Calculated properties

When La$_{2}$OCl (space group R-3m, #166) is calculated with DFT-PBEsol, the elastic constant C13 is 71.60 GPa, the elastic constant C33 is 107.9 GPa, the elastic constant C44 is 71.74 GPa, the Drude plasma energy (mean over directions) is 5.099 eV, the Drude plasma energy (in the basal plane) is 5.170 eV and the Drude plasma energy (along c) is 4.955 eV.